{"compound": "InAlAsSb", "space_group": "R3m, rhombohedral", "system": "(11-20) surface, 8.6 Å thick", "method": "HISS", "calculated lowest direct bandgap [eV]": 2.004}
{"compound": "strontium calcium germanide (SrCaGe)", "space_group": "F-43m, cubic", "system": "(110) surface, 13.0 Å thick", "method": "HSEsol", "calculated bandgap [eV]": 0.4}
{"compound": "Sr3AlO", "space_group": "Pm-3m", "method": "r2SCAN", "νH": 0.282, "aggregate compressional wave velocity VP [km s⁻¹]": 4.441, "S-wave velocity of the polycrystalline material [km s⁻¹]": 2.449, "Debye temperature derived from elastic moduli [K]": 268.9}
{"compound": "Sr-Co-Ga compound SrCo2Ga3", "space_group": "Cmcm, orthorhombic", "method": "HSE06", "D(E) averaged from about 0.4 eV below to about 0.4 eV above EF [states/eV per atom]": 0.429}
{"compound": "yttrium rhodium silicide (YRh4Si2)", "space_group": "P4_2/mnm, tetragonal", "system": "neutral Si vacancy (VSi), 28-atom cell, μi = μi(pure element)", "method": "r2SCAN+SOC", "remark": "doubtful: it includes the strain energy of another functional's geometry", "formation enthalpy [eV]": 3.6}
{"compound": "La5CoAu2", "space_group": "Pbam", "system": "(010) surface, 12.4 Å film", "method": "HSE06", "D(E) averaged from about 0.2 eV below to about 0.2 eV above EF [states/eV per atom]": 0.730}
{"compound": "strontium iron zirconium oxide (SrFe2ZrO6)", "space_group": "Pmn2_1, orthorhombic", "system": "(110) surface, 8.8 Å thick", "method": "HSE06", "remark": "not the ground state; doubtful: the cells may be in different spin or electronic states, so their differences needn't come from the stated change", "ionisation energy [eV]": 4.9}
{"compound": "La-Pd-Al compound La2Pd6Al", "space_group": "P-3m1, trigonal", "method": "MS-B86bl", "D(E) averaged from about 0.4 eV below to about 0.4 eV above EF [states/eV per atom]": 0.290}
{"compound": "potassium beryllium phosphide (K4BeP2)", "space_group": "R-3m, rhombohedral", "system": "(11-20) surface, 5.5 Å thick", "method": "r2SCAN+D3(BJ)-ATM", "calculated bandgap [eV]": 0.8}
{"compound": "Ti-Mo compound Ti4Mo", "space_group": "P2_1/m, monoclinic", "method": "HISS", "calculated bandgap [eV]": 0.0}
{"compound": "potassium iron molybdenum oxide (KFeMo2O8)", "space_group": "P-3m1, trigonal", "system": "(10-10) surface, 4.9 Å thick", "method": "HSE12", "remark": "doubtful: the run may have ended in a false, metastable or unconverged electronic or spin state", "electron affinity (EA) [eV]": 3.5}
{"compound": "NbMo3S2Se6", "space_group": "Cm, monoclinic", "system": "neutral Se antisite on the Mo site (SeMo) (site 1 of 3), supercell of 24 atoms", "method": "r2SCAN+rVV10", "D(E) averaged from about 0.4 eV below to about 0.4 eV above EF [states/eV per atom]": 0.413}
{"compound": "Y-Rh-Sn compound Y2RhSn", "space_group": "P2_1/m, monoclinic", "system": "(100) surface, 5.8 Å thick", "method": "MACE-MPA-0 (machine-learned potential)", "surface energy γ [J/m²]": 0.8}
{"compound": "Ti3W2Zn", "space_group": "P4/mmm", "system": "(110) surface, 4.5 Å film", "method": "r2SCAN", "work function [eV]": 4.5}
{"compound": "SnGe9Si6", "space_group": "R3m, rhombohedral", "system": "neutral Sn antisite on the Si site (SnSi) (site 5 of 6), supercell of 48 atoms", "method": "r2SCAN", "average outward displacement of the defect's nearest neighbors [angstrom]": 0.170, "displacement d_max of the most displaced host atom [angstrom]": 0.176}
{"compound": "Ca-Ti-Ir compound Ca2TiIr3", "space_group": "P6_3/mmc, hexagonal", "method": "HSE06", "D(E) averaged from about 0.4 eV below to about 0.4 eV above EF [states/eV per atom]": 0.511}